First-principles data

mBJ gives KLaZr2O6 (space group Pmm2, #25) (remark: doubtful) a hole mass (harmonic mean over directions) of 2.381 m_e.
mBJ gives Li2SnWO6 (space group R3, #146) a hole mass (harmonic mean over directions) of 4.059 m_e.
PBE predicts that PdP2 (space group C2/c, #15) (+0.5% (001) biaxial strain) has a hole mass (harmonic mean over directions) of 0.836 m_e.
r2SCAN gives CSn2SiO8 (space group P3m1, #156) a hole mass (harmonic mean over directions) of 3.743 m_e.
TPSS gives h-BN ((0001) biaxial strain, ε_∥ = +1%, ε_⊥ = 0) (remark: doubtful) a hole mass (harmonic mean over directions) of 0.953 m_e.
PBE predicts that In4GaAlN6 (space group P3m1, #156) (uniaxial ε_[11-20] = +2%, ε_⊥ = 0) has a hole mass (harmonic mean over directions) of 0.151 m_e.
PW91 gives rock-salt PbSe (space group Fm-3m) (-1.6% biaxial strain in the (001) plane) (remark: doubtful: the gap is so narrow that the bands may be inverted) a hole mass (harmonic mean over directions) of 0.108 m_e. When unstrained PbSe (Fm-3m) is measured, the hole mass is 0.34 m_e (weighted average).
PBEsol gives SnSi3O8 (space group P2/m, #10) ([001] axis strained uniaxially by -1.5%) a hole mass (harmonic mean over directions) of 1.288 m_e, an energy relative to the unstrained cell of 1.646 meV/atom and a uniaxial stress, positive in tension of -3.786 GPa.